Fe₅GeB₂ [I4/mcm, no. 140]; r2SCAN; energy of the cheapest swap of two unlike atoms 1.85 eV
MgZr3 [Pm-3m]; r2SCAN; energy of the cheapest swap of two unlike atoms 0.46 eV
Ga₃Ho [P6₃/mmc, no. 194]; r2SCAN; energy of the cheapest swap of two unlike atoms 2.53 eV
RbNaS [P4/nmm]; r2SCAN; energy of the cheapest swap of two unlike atoms 1.35 eV
Fe3Al [Fm-3m]; r2SCAN; energy of the cheapest swap of two unlike atoms -0.26 eV
tetragonal InAgS₂; r2SCAN; energy of the cheapest swap of two unlike atoms 1.24 eV
Ga₂Mn₂Ge [C2/m, no. 12]; r2SCAN; energy of the cheapest swap of two unlike atoms 0.03 eV
InCuGeS₄ [I4̄, no. 82]; r2SCAN+rVV10; energy of the cheapest swap of two unlike atoms 0.70 eV